Simulation summary

Compound & Space group & Functional & Colour CIELAB (L*) & Colour CIELAB (a*) & Colour CIELAB (b*) & Colour CIELAB (C*) \\
\hline
barium nitride & P-3m1, No. 164 & r2SCAN+rVV10 & 53 & 3 & -5 & 6 \\
YOsPO & P4/nmm, No. 129 & r²SCAN & 71 & -5 & 7 & 9 \\
La6CoNiSn2 & I4/mmm, No. 139 & r²SCAN & 75 & 2 & -5 & 6 \\
YPdAg & I4mm, No. 107 & r²SCAN & 65 & 11 & -1 & 11 \\
Cu4Zn3Ga2 & R-3m, No. 166 & r²SCAN & 81 & 6 & 1 & 6 \\
La4P3F & Cmmm, No. 65 & r2SCAN+rVV10 & 57 & -5 & -2 & 6 \\
HfNbB3 & Cmcm, No. 63 & r²SCAN & 77 & -1 & 3 & 3 \\
La2SeS & P4/mmm, No. 123 & r2SCAN+rVV10 & 59 & 22 & 8 & 23 \\
Y3Ru2Hg & P4/mmm, No. 123 & r²SCAN & 76 & -1 & 10 & 10 \\
GdCu2Zn3 & P6/mmm, No. 191 & r²SCAN & 81 & -1 & 19 & 19 \\
Zr2GeSiTe2 & P-4m2, No. 115 & r2SCAN+rVV10 & 70 & -2 & -3 & 4 \\
NiAl2Si & P-3m1 & r²SCAN & 77 & 1 & 2 & 2 \\
Mg5Rh2Au & Pbam, No. 55 & r²SCAN & 78 & 0.00 & 0.00 & 1 \\
Pd2Pt8In & C2/m, No. 12 & r²SCAN & 88 & 0.00 & 4 & 4 \\
LaRh2P2 & P4/nmm & r²SCAN & 72 & 5 & 4 & 6 \\
RhGaAl & I4mm & r²SCAN & 71 & 1 & -2 & 2 \\
PuSF & P4/nmm & r²SCAN & 49 & -1 & -3 & 3 \\
La6NSe3S2 & C2/m, No. 12 & r2SCAN+rVV10 & 46 & 30 & 1 & 30 \\
CaLaPd2Al4 & Amm2 & r²SCAN & 78 & 0.00 & -2 & 2 \\
Sc2Pd2Au & P4/mbm & r²SCAN & 72 & 3 & 1 & 4 \\
LaMg6Si2 & P4/mmm, No. 123 & r²SCAN & 86 & -1 & 2 & 2 \\
BaNiRhAs2 & I-4m2, No. 119 & r²SCAN & 65 & 2 & -1 & 3 \\
FeZn2Ga & I4/mmm & r²SCAN & 81 & -2 & -4 & 4 \\
PrPdAl & P-62m, No. 189 & r²SCAN & 77 & -2 & 4 & 5 \\
La2MgAl & Imm2, No. 44 & r²SCAN & 84 & 0.00 & 5 & 5 \\
Hf2CoRh & P4/mmm & r²SCAN & 72 & -1 & 4 & 4 \\
Ca4Au5In & P4/mmm, No. 123 & r²SCAN & 82 & 4 & 3 & 5 \\
V4WMo5 & P4/mmm, No. 123 & r²SCAN & 81 & -1 & 2 & 2 \\
La4AgGaO & Cmcm, No. 63 & r²SCAN & 77 & 1 & 0.00 & 1 \\
TiV2Cr & P4/mmm, No. 123 & r²SCAN & 77 & -1 & -3 & 3 \\
L12 Zr3In & - & r²SCAN & 80 & -2 & 2 & 3 \\
Sc3SnSe2 & Immm, No. 71 & r²SCAN & 70 & 0.00 & 2 & 2 \\